Simulation summary

Within hybrid DFT (HSE06), a Si vacancy containing 3 extra H near the interface of an amorphous SiO2 film on amorphous InGaZnO4 (within non-crystalline SiO2, 1.8 Å from interface no. 1) (remark: one site in one model; includes a wider rearrangement of the stack; an unsure charge correction; not checked against measurements) is found to have a binding energy relative to 3 separated H interstitials 4.1 Å deep in amorphous SiO2 (positive for binding), with the Fermi level at the a-InGaZnO4 CBM of 6.24 eV.